DFT (PBE) predicts that InCuGa₂O₄ (#187) (biaxially strained by +1.6% in the (10-10) plane) has a theoretical bandgap energy of 0.00 eV. HSE06+D4 predicts that MgInAlO4 (R3m) has a theoretical bandgap energy of 4.06 eV. optB86b-vdW predicts that lithium bismuthate (#167) has a theoretical bandgap energy of 0.75 eV. When LiBiO3 (Pccn) is measured, the optical gap is 1.63 eV (diffuse reflectance). HSE06@PBE predicts that MgS (F-43m) (-0.75% uniaxial strain along [111]) has a theoretical bandgap energy of 4.44 eV. DFT (LDA) gives MgSnO₂ (#11) a theoretical bandgap energy of 1.80 eV. DFT (PBE) gives ordered PtS₀.₅Se₀.₅ (#187) (constrained to the Ni₂SSe lattice) a theoretical bandgap energy of 0.00 eV. DFT (PBEsol) gives Ni₂NBr (#156) (pressure: 20 GPa) a theoretical bandgap energy of 0.00 eV. DFT (PBE) predicts that a nanosheet of Se₃Br has a theoretical bandgap energy of 0.00 eV. PBE0@PBE gives 2H-tungsten ditelluride (#194) (biaxially strained by -0.75% in the (0001) plane) a theoretical bandgap energy of 1.76 eV. Measurements on WTe2 (1T', 6-layer polytype) find a band gap of 0.06 eV (quantum spin Hall monolayer on bilayer graphene/6H-SiC, ARPES). rVV10 predicts that NbMoTe4 (P21/m) has a theoretical bandgap energy of 0.00 eV. DFT (r2SCAN) predicts that barium iron niobate (#225) has a theoretical bandgap energy of 1.07 eV. vdW-DF-cx gives CuMnO₂ (#2) (biaxially strained by -1.2% in the (100) plane) a theoretical bandgap energy of 0.48 eV.